Computed values

ordered HgTe$_{0.2}$Se$_{0.8}$ in P3m1 was studied in r²SCAN+rVV10, where its bulk modulus equals 50 GPa.